Within transition-state theory on r2SCAN+rVV10, the etch step (*O)3SiF + H(g) → (*O)2SiHF + *O• (H• breaking the Si-O back bond, from the Si side) on α-cristobalite SiO2(101) with 4.9 F per nm² (1.63 nm² cell) (remark: this method missed its lab check on barriers; a lower path may exist; semilocal DFT tends to lower or remove radicals' barriers; the saddle may be that of another motion) is found to have a log₁₀[r(1 Torr, 25 °C)/s⁻¹] for reaction from the gas phase (r per free site) of -27.3, a log₁₀[r(1 Torr, 250 °C)/s⁻¹] for reaction from the gas phase (r per free site) of -13.4 and a log₁₀[r(1 Torr, 600 °C)/s⁻¹] for reaction from the gas phase (r per free site) of -6.1. Within r2SCAN+rVV10, polar orthorhombic (Pca21) ZrO2 with Ce on 6.25% of the cation sites ((001) film at 0% biaxial strain, one quasi-random Zr30Ce2O64 cell, lowest unconstrained path found for polarization reversal in 32 formula units) is found to have a volume per cation site (TS) of 34.45 Å³ and a calculated Eg (at the transition state) of 2.58 eV. Within r²SCAN, a Ga atom (bonded to 4 O at 1.80 to 1.89 Å) (the higher in coupling of 2 such) in amorphous Ga2O3 (defect-free, quenched sample 3) (remark: such values missed their lab check; a learned potential made the glass) is found to have a ⁷¹Ga quadrupole coupling constant (C_Q) of 23.8 MHz and an asymmetry parameter η of the electric field gradient tensor of 0.59. Within transition-state theory on r2SCAN+rVV10, bis(ethylcyclopentadienyl)ruthenium adsorbed on a full inhibitor layer of butylamine (bound by BuNH2 → C4H11N*; 1.7 per nm²), less one molecule per cell, on amorphous Si3N4 with 4.3 NH2 and 4.3 NH per nm² (1.16 nm² cell, gas at 10 Pa) (remark: not checked against measurements; one patch of a glass that a learned potential made; the slab has a lower form; with estimated vibrations) is found to have a log10 of the equilibrium fractional coverage by the intact molecule at 250 °C, ignoring reactions of -5.1. Within scalar-relativistic r2SCAN, an isolated pair of neutral Cl and Fe atoms (lowest electronic state found, relative to the separate atoms) (remark: not checked against measurements) is found to have a two-body interaction energy at 0.2 Å separation of 8444.8 eV, a two-body interaction energy at 0.25 Å separation of 5310.1 eV, a two-body interaction energy at 0.3 Å separation of 3473.6 eV, a two-body interaction energy at 0.35 Å separation of 2349.7 eV, a two-body interaction energy at 0.4 Å separation of 1631.7 eV and a two-body interaction energy at 0.45 Å separation of 1167.4 eV. Within GGA-PBEsol, the band of the symmetric C-H stretch of CH3 bonded to Si (3 modes per cell) at the reacting site after the step O-H* + SiMe3(NMe2) → O-SiMe3* + HNMe2 on hydroxylated α-Al2O3(0001), with 15.3 bridging OH per nm² (1.4 nm² cell) (remark: not checked against measurements; the product may have lower forms) is found to have an IR band intensity per simulation cell (electric field along the surface normal) of 9.9 km/mol. Within HSE06 on r2SCAN geometries, an O atom (bonded to 2 In and 1 Zn; to 3 In and 1 Zn without the defect; 2.22 Å from the defect) at an O vacancy (charge +2; the missing O was bonded to 4 In; nearest metals In at 2.1 Å, In at 2.5 Å, In at 2.6 Å, In at 2.7 Å and Zn at 3.6 Å) in amorphous 2:1:1 indium-gallium-zinc oxide (remark: such values missed their lab check; a learned potential made the glass; the sign means little, as η is near 1) is found to have a ¹⁷O quadrupole coupling constant (C_Q) of -2.86 MHz. the gas-phase reaction TaCl4(NHtBu) → TaCl4 + NHtBu was studied in CCSD(T)//PBE0-D3(BJ) (remark: not checked against measurements), where its DH_298 (bond dissociation enthalpy) equals 336.1 kJ/mol. Within optB88-vdW//rev-vdW-DF2, *CH3C(O)CHC(CH2)O → *CH2C(O)CHC(CH2)O + *H over Mo(321) (remark: not checked against measurements) is found to have a reaction energy with each species adsorbed separately of -0.36 eV. Sb_Al in AlN (aluminum nitride) (uncharged defects at 1E20/cm3, mean over crystal directions) was studied in HSE06 (partly with r2SCAN force constants) + T-matrix and Boltzmann transport (remark: the same calculation in r2SCAN missed its lab check), where its lattice thermal conductivity κL at 200 K equals 128 W/(m·K), its lattice thermal conductivity κL at 400 K equals 85.3 W/(m·K) and its lattice thermal conductivity κL at 600 K equals 64.8 W/(m·K). one W adatom on free-standing monolayer 1H-MoS2 with three vacant S columns around one ring was studied in HSE06+rVV10 on r2SCAN+rVV10 geometries (remark: not checked against measurements; may not be converged; leaving the opening costs more), where its penetration barrier through the sheet from the landing site equals 2.34 eV. Within r²SCAN, Al substituting for Cu at the (211) twin boundary in θ-CuAl2 (areal solute density 1.36 atoms/nm²) (remark: may include another fault beside the boundary) is found to have a min. Al-Cu interatomic distance, d_min of 2.37 angstrom, a minimum Al–Al separation of 2.66 angstrom, a Bader charge qB of the Al impurity of 0.89 e and an expansion normal to the boundary relative to the clean boundary of 0.03 angstrom. An ordered monolayer of the sulfonic acid C10H5F17O3S (R-SO3H → RSO3* + H*, R = 1H,1H,2H,2H-perfluorodecyl, H* on a surface anion) on pristine m-WO3(001) (1.84 molecules per square nanometre, with 1 in the computational cell) was studied in rev-vdW-DF2 (remark: this kind of calculation missed its lab check; such changes were mostly too negative; protons moved, so the layer isn't quite the equation's product), where its WF shift vs. uncoated substrate (flat-band vacuum-level step) equals -0.66 eV. The reaction SiH2Cl2(g) → SiH2Cl* + Cl* (dissociative adsorption; SiH2Cl goes to the Si atom and Cl to the Ga atom) at the two atoms of one dimer (bare Si and bare Ga) on otherwise H-covered Si(001)-2×1 (2.36 nm² cell) was studied in HSE06-D3(BJ)//r2SCAN+rVV10 (remark: not checked against measurements), where its E_ads before reaction (negative = bound) equals -0.59 eV and its reaction energy from separated reactants to product equals -1.20 eV. the reaction CH3CH* + O* → CH2CH* + OH* on Ru(0001) was studied in r2SCAN+rVV10//rev-vdW-DF2 (remark: the same calculation in rev-vdW-DF2 missed its lab check), where its E_act vs. separately adsorbed reactants equals 1.46 eV. Within r²SCAN, the intrinsic stacking fault on (111) in InAs (indium arsenide) (space group F-43m, no. 216) (free-electron density of 2×10²⁰ /cm³) (remark: not checked against measurements) is found to have a planar fault energy of 31.5 mJ/m². Within rev-vdW-DF2, a single Se atom adsorbed on free-standing puckered GeSe monolayer (remark: an unsure charge correction; such values missed their lab check) is found to have a trap level Et − Ev (0/−2) of 0.88 eV, a trap depth Ec − Et (0/−2) of 0.31 eV and an ε(0/-2) − E_vac of -3.83 eV. An O atom (bonded to 1 H at 0.96 Å and 3 Hf at 2.13 to 2.64 Å; bonded to the added H; 2.9 Å into the amorphous HfO2 from the interface) at interstitial H (charge +1; 2.2 Å into the amorphous HfO2 from the interface) in a stack of HfO2/Si(001) was studied in HSE06 ΔSCF (remark: atoms' shifts narrowly missed their lab check; one small model of the interface), where its O 1s CLS vs. mean BE inside defect-free a-HfO2 equals 1.78 eV. Within scalar-relativistic r2SCAN, a neutral B atom interacting with a neutral In atom in vacuum (lowest electronic state found, relative to the separated-atom limit) (remark: not checked against measurements) is found to have a two-body interaction energy at 0.4 Å separation of 970.8 eV, a two-body interaction energy at 0.45 Å separation of 717.3 eV, a two-body interaction energy at 0.5 Å separation of 542.6 eV, a two-body interaction energy at 0.6 Å separation of 313.6 eV, a two-body interaction energy at 0.7 Å separation of 183.0 eV and a two-body interaction energy at 0.8 Å separation of 110.1 eV. Within r2SCAN+rVV10, the P21/c monoclinic phase of Hf0.5Zr0.5O2 with Ce dopants occupying 6.25% of cation sites (+3% biaxial strain relative to the polar phase's (001) plane, lowest-energy orientation for this phase, one Hf15Zr15Ce2O64 SQS cell) is found to have a Ce effective coordination number of 6.6, an average bond length of Ce of 2.256 angstrom, a Hf effective coordination number of 6.6, an average bond length of Hf of 2.134 angstrom, a Zr effective coordination number of 6.6 and an average bond length of Zr of 2.148 angstrom. a 4-layer stack of InSe in AbbA BccB AbbA BccB stacking (sites lettered from the bottom, anions in capitals, doped by two symmetric gates, carriers at 300 K, atoms held fixed, steps are vacuum above minus below, each extrapolated to the plane midway between the outermost atoms) was studied in rev-vdW-DF2 (remark: the same calculation in r2SCAN+rVV10 missed its lab check), where its potential step ΔV at 3×10¹³ cm⁻² electron doping equals -11.8 mV. Within LAK, ReAl6 (space group Cmcm, no. 63) (relaxed using the r2SCAN functional, b the shortest axis and c the longest) is found to have a Sharvin conductance per unit area through the (111) plane of 0.256 ×10¹⁵ S/m². Within rev-vdW-DF2//r2SCAN+rVV10, (2,4-dimethylpentadienyl)(ethylcyclopentadienyl)ruthenium adsorbed on Cu2O(100) surface bearing 5.6 bridging OH groups per nm², representing the native oxide of copper (lateral cell area: 1.43 nm²) (remark: not checked against measurements; crowded by its periodic images) is found to have a molecular ΔE_ads (negative for binding) of -0.90 eV. Tc_i in Si (silicon) (charge 0, spin 1/2, about D2d symmetry, nucleus: Si with 4 Si at 2.35 to 2.36 Å, 4.52 Å from the atom with the most spin, mean of 8 alike) was studied in HSE (remark: sensitive to the k-mesh; the isotropic part lacks core polarization), where its weakest principal silicon-29 hyperfine coupling equals -16.7 MHz, its ²⁹Si A-tensor principal component of second-largest magnitude equals -17.3 MHz and its ²⁹Si principal hyperfine coupling constant of largest magnitude equals -19.3 MHz.